Simulation summary

Task: estimate the PBE result for the Mg6SiGe2 (1 0 0) surface (space group Immm) (4.5 Å thick film).
Answer: EA 3.40 eV

Task: estimate the LDA result for MoGeSi (space group P21/m).
Answer: theoretical Eg 0.00 eV

Task: estimate the HSEsol result for NaBeAs (space group P63/mmc).
Answer: theoretical smallest valence-to-conduction band gap at the same k-point 2.172 eV

Task: estimate the r2SCAN+rVV10 result for Sn incorporated on the Al sublattice (Sn_Al) in GaAlB4N6 (space group Cm) (1 in every 6 substituted) (remark: doubtful: it includes the strain energy of another functional's geometry).
Answer: substitution energy 8.42 eV